- zinc-blende Si0.5Ge0.5 (space group F-43m, no. 216), copper interstitial defect, an ordered alloy, charge +1, atom: Ge with 4 Si at 2.40 to 2.44 Å and 1 Cu at 2.80 Å, 2.8 Å from the defect: PBEsol ΔSCF on r2SCAN geometries (remark: such values missed their lab check; one k-point can split like atoms by about 0.3 eV) Ge 2p core-level shift relative to the perfect crystal 0.33 eV
- 4H-SiC (space group P63mc), interstitial O, 4H polytype, charge -1, spin 1/2, about Cs symmetry, nucleus: C with 4 Si at 1.86 to 1.87 Å, 1.86 Å from the atom with the most spin, mean of 2 alike: DD-PBE0 on HSE06 geometries (remark: this charge is never the stable one; probably depends on the cell's size) carbon-13 contact hyperfine coupling 31.3 MHz, axial component b of the carbon-13 hyperfine tensor (A∥ = a + 2b) 0.81 MHz, atomic spin population (Voronoi partitioning) 0.027 electrons